| formula | symmetry | theory | mass density [g/cm3] | E_compound − E_competing phases [meV/atom] | E_coh [eV per atom] |
|---|---|---|---|---|---|
| rhombohedral MgAl₂Te₄ | R3̄m, no. 166 | r2SCAN+rVV10 | 4.51 | 33 | 3.42 |